Si→Ge substitution at the NiSi(001)/Si(001) junction interface, 1.12×10¹⁴ cm⁻² | r2SCAN meta-GGA (remark: an idealized interface; this method failed its lab check) | n-SBH shift relative to the undoped interface: -0.01 eV